First-principles data

[transition-state theory on ωB97M-V//r²SCAN+rVV10] a-HfO2 slab with 6.7 surface OH per nm², reaction [C4H9S]* + HfCp(OMe)3 → OMe* + [C4H9S]Hf(C5H5)(OMe)2 (HfCp(OMe)3 = (cyclopentadienyl)trimethoxohafnium) at a full inhibitor layer of butanethiol (bound by BuSH + OH* → C4H9S* + H2O; 3.3 per nm²), 1.19 nm² supercell, gas pressure 10 Pa (remark: not checked against measurements; from a constrained structure, not a true saddle; in the adsorbed product the ligand only bridges to the surface; one patch of a glass that a learned potential made; with estimated vibrations): log10 of the reverse rate constant in s⁻¹ (250 °C) = 11.9
[HSE06-D3(BJ)//r²SCAN+rVV10] α-cristobalite SiO2(101) with 4.9 Q³ silanols per nm², reaction O-H* + MoCl5 → O-MoCl4* + HCl at a full inhibitor layer of (dimethylamino)trimethylsilane (bound by SiMe3(NMe2) + H* → SiC3H9* + C2H7N; 2.5 per nm²), supercell area of 1.63 nm² (remark: not checked against measurements): transition-state energy (relative to the separated reactants) = 1.35 eV, activation barrier (from the adsorbed state) = 1.96 eV, shift of the transition-state energy by the inhibitor (inhibited less uninhibited surface, each at its best site) = 2.43 eV, reaction energy (from the separated reactants to the adsorbed products) = 0.77 eV, reaction energy (from the separated reactants to the separated products) = 0.31 eV
[r²SCAN+rVV10] bare Cu(111), reaction [C6H6N]* + SiH3(NSi2H6) → NSi2H6* + [C6H6N]SiH3 at a full inhibitor layer of aniline (bound by aniline → C6H6N* + ½ H2; 5.4 per nm²), 1.48 nm² cell (remark: not checked against measurements; a surface atom is drawn up, over an unknown barrier; an inhibitor lifts off the surface, over an unknown barrier; from a constrained structure, not a true saddle): transition-state energy (relative to the separated reactants) = 2.43 eV, activation barrier (from the adsorbed state) = 2.75 eV
[transition-state theory on rev-vdW-DF2//r²SCAN+rVV10] clean W(110), Mo(CO)6 adsorbed on a full inhibitor layer of trimethoxy(phenyl)silane (bound by SiPh(OMe)3 → SiC9H13O3* + ½ H2; 1.3 per nm²), less one molecule per cell,, 1.48 nm² supercell, gas pressure 10 Pa (remark: not checked against measurements; the adsorbed molecule has taken so much charge that it has all but reacted; with estimated vibrations): log10 of the equilibrium fractional coverage by the intact molecule, ignoring reactions (250 °C) = 0.0
[r²SCAN+rVV10] pristine TiN(100), reaction Ru(EtCp)2 → C14H17Ru* + H* (by C-H scission, on the surface's metal atoms; Ru(EtCp)2 = bis(ethylcyclopentadienyl)ruthenium) at a full inhibitor layer of (dimethylamino)dimethyl(octyl)silane (bound by SiMe2(nOct)(NMe2) → SiC12H28N* + ½ H2; 1.1 per nm²), less one molecule per cell,, supercell area of 1.78 nm² (remark: not checked against measurements): reaction energy (from the separated reactants to the adsorbed products) = -0.67 eV
[transition-state theory on r²SCAN+rVV10] bare Ru(0001), reaction Ru(tmm)(CO)3 → C7H5O3Ru* + H* (by C-H scission; Ru(tmm)(CO)3 = tricarbonyl(trimethylenemethane)ruthenium) at a full inhibitor layer of (3-aminopropyl)triethoxysilane (bound by APTES → SiC9H22NO3* + ½ H2; 1.3 per nm²), 1.57 nm² cell, gas at 10 Pa (remark: not checked against measurements; with estimated vibrations): Arrhenius activation energy of the reaction from the adsorbed state (250 °C) = 0.26 eV, log10 of the prefactor of the reaction from the adsorbed state in s⁻¹ (250 °C) = 12.5, log10 of the rate constant of the reaction from the adsorbed state in s⁻¹ (250 °C) = 10.0, log10 of the reverse rate constant in s⁻¹ (250 °C) = 5.6, log10 of the reaction probability per collision (250 °C) = -2.8